Crystal  System  Method  Remark  Result
a-SiO2 (4.1 OH/nm²)  etch step (*O)2SiF2 + H2(g) → (*O)SiHF2 + *OH (H2 breaking the Si-O back bond; once the site has reacted with 1 HF), attack on the 1.61 Å bond of the Si with pre-reaction bonds to F (1.57, 1.58 Å) and O (1.60, 1.61 Å), in a cell of 1.45 nm²  RPBE//r2SCAN+rVV10  r2SCAN+rVV10 missed its lab check on barriers; one patch of a glass that a learned potential made; one site of one small amorphous model; the surface is metastable, as it has a lower form  intrinsic activation barrier (referenced to the adsorbed reactants) 2.48 eV; barrier height relative to the separated reactants 2.49 eV; reverse activation energy 1.80 eV
Si(100)-(2×1), with one H on each dimer atom  etch step (*Si)SiH3 + *Si-H → *Si-*Si + SiH4(g), where the two that stay were already bonded before the step (SiH4 leaving, with a neighbour's H; once the site has reacted with 2 H2), 1.18 nm² cell  rev-vdW-DF2//r2SCAN+rVV10  r2SCAN+rVV10 missed its lab check on barriers; a lower path may exist  ΔE‡ 1.89 eV; reverse activation energy from the adsorbed products 0.35 eV